* InCdPS (R3m, no. 160), (11-20) surface plane, outermost layer InCdPS, subsurface InCdPS, from the bulk band edges: r²SCAN+rVV10 electron affinity (EA) 4.51 eV
* zinc blende SiGe, B(Si)-V(Si) pair, compositionally ordered alloy: hybrid DFT (HSE06) (remark: B_Si–v_Si can rearrange into a lower defect) acceptor ionization energy (0/1−) 0.39 eV, trap depth Ec − Et (0/1−) 0.71 eV, trap level Et − Ev (1−/2−) 0.83 eV, trap depth Ec − Et (1−/2−) 0.26 eV
* Ga6Pu (P4/nbm, no. 125), (100) surface plane, outermost layer a half-occupied layer of PuGa2, subsurface 2 Ga: DFT (r2SCAN) half the trace of the surface stress tensor (tensile positive) 0.4 N/m
* MoO3 (molybdic anhydride) (Pna2_1, no. 33), (110) surface plane, outermost layer 2 O, subsurface Mo2O3: DFT (r2SCAN) E_CBM − ESS (lowest unoccupied surface state) 0.40 eV, half the trace of the surface stress tensor (tensile positive) 1.0 N/m
* alpha-moly disilicide, (101) surface plane, outermost layer Si, subsurface Mo: DFT (r2SCAN) surface energy γ 2.34 J/m²
* Pd2TbGe2 (I4/mmm, no. 139), Ge–Pd antisite pair, charge: 0: DFT (r2SCAN) defect formation energy E_form of a closely spaced antisite pair 1.59 eV
* GaSr2GeN (P2_1/m, no. 11), La(Sr) center, crystallographic site 2e at (0.2, 0.25, 0.97), synthesis conditions most favoring the defect: r²SCAN with HSE06 band edges E_form at the VBM (q = +1) -0.23 eV, E_form at the VBM (q = 0) 0.24 eV
* Ruddlesden-Popper Ti2Ca3O7, V(Ti) center, at the defect's most favorable μ limit: r²SCAN with HSE06 band edges (remark: further charges may be stable) E_form at the VBM (q = +4) 0.45 eV, E_form at the VBM (q = +3) 1.71 eV, E_form at the VBM (q = +2) 2.80 eV, E_form at the VBM (q = +1) 4.09 eV, E_form at the VBM (q = 0) 5.50 eV, E_form at the VBM (q = -1) 7.16 eV